Computed values

crystal, space group, system, theory, theoretical electronic band gap [eV]
Pb2CdSn2S5, R-3m, -0.75% biaxial strain in the (0001) plane, hybrid DFT (HSE06), 0.51
AlVO4, P2/c, -, DFT (LDA), 1.48
cubic MnWV₄, "F4̄3m, cubic", -, LDA+SOC, 0.00
monoclinic InAl₂GaAs₂Sb₂, "Pm, monoclinic", -, HISS, 1.00